Computed values

formula  symmetry  system  method  remark  result
ferroelectric LN  #161  palladium interstitial (Pd_{i})  r2SCAN  this charge state isn't settled  Bader charge on Pd for defect charge state q = +6 1.67 e
Si2CN4 (silicon carbodiimide nitride)  #41  palladium incorporated on the carbon sublattice (Pd_{C})  r2SCAN  this charge state isn't settled  Bader charge on Pd for defect charge state q = -4 -0.13 e